First-principles data

Crystal; System; Theory; Remark; log10 of the rate constant in s⁻¹ from the adsorbed state at 800 °C; log10 of the rate constant in s⁻¹ from the adsorbed state at 1000 °C
hydrogen-covered silicon (001)-2×1 surface containing nonrebonded SB steps; reaction SiHCl(g) + H* → SiH2Cl* (insertion in a surface bond) at a surface Si atom at a step's edge, 4.73 nm² cell; transition-state theory on ωB97M-V//r2SCAN+rVV10 with a CCSD(T) cluster correction; not checked against measurements; 11.5; 11.7